Simulation summary

DFT-PBEsol run on Nb4GaSi [I422] finished: calculated VBM–CBM gap = 0.00 eV
hybrid DFT (HSE06) run on LaYIn2Sc4Te4 [No. 107] finished: calculated VBM–CBM gap = 0.00 eV
DFT-PBEsol run on K2AuH5 [No. 107] finished: calculated VBM–CBM gap = 1.59 eV
hybrid DFT (HSE06) run on MgZn2Se3 [No. 157] finished: calculated VBM–CBM gap = 2.70 eV
hybrid DFT (HSE06) run on HfAgSi [P-6m2] finished: calculated VBM–CBM gap = 0.00 eV
revPBE0 run on ordered Mg0.25Hg0.75Se0.5Te0.5 [No. 35] finished: calculated VBM–CBM gap = 1.36 eV
LDA+SOC run on Ti6PtAu [No. 200] finished: calculated VBM–CBM gap = 0.00 eV
DFT-PBEsol run on BaPtSn [No. 187] finished: calculated VBM–CBM gap = 0.00 eV